Task: estimate the r2SCAN+rVV10//rev-vdW-DF2 result for the reaction CH3OH* → CH3O* + H* on Mo(110) precovered with 1.7 PhEt per nm² (1.75 nm² cell, PhEt: ethylbenzene) (remark: the same calculation in rev-vdW-DF2 missed its lab check on clean surfaces' barriers; the search may have missed a lower arrangement of the layer; the clean surface's cell may differ in width).
Answer: energy of the transition state less that on the clean surface, both relative to the gas 0.15 eV